First-principles data

Compound & Case & Functional & Remark & Harmonic wave number of the lowest-energy mode in the band [1/cm] & Highest harmonic frequency in the band [1/cm] \\
\hline
a-SiO$_2$ (4.1 OH/nm²) & band of the rock of CH3 bonded to N (mixed with the N-C stretch of CH2 bonded to C and N; rock of CH3 bonded to C; the higher in wavenumber of 2 such; 2 modes per cell) at the reacting site after the step O-H* + Hf(NEtMe)4 → O-Hf(NEtMe)3* + HNEtMe, A$_{cell}$ = 1.5 nm² & r2SCAN+rVV10 & such values missed their lab check in r2SCAN+rVV10; one small patch, and a learned potential made the glass; the product may have lower forms & 1222 & 1245 \\